Simulation summary

With GLLB-SC, we obtain for AuF [I41/amd] a calculated band gap E_g of 1.2 eV.